DFT results

Q: What does PET-MAD-S 1.6+D3(BJ) (machine-learned potential) give for Mg₂S₅Zn₃ in R3m, No. 160 (-3% biaxial strain in the (0001) plane)?
A: The E_strained − E_unstrained is 16.46 meV atom⁻¹ and the mean in-plane stress σ∥ (positive = tensile) is -4.409 GPa.

Task: estimate the PBE result for Ag.
Answer: polycrystalline Poisson's ratio ν (Hill average) 0.363, aggregate compressional wave velocity VP 3.560 km/s, polycrystalline transverse sound velocity 1.652 km/s and Debye temperature derived from elastic moduli 212.0 K
As measured, Ag (Fm-3m) has a Poisson's ratio of 0.367 (fcc), a longitudinal speed of sound of 3640 m/s, a transverse speed of sound of 1.656 km/s (298 K, quasi-isotropic) and a Debye temperature of 215 K (fcc, 298 K).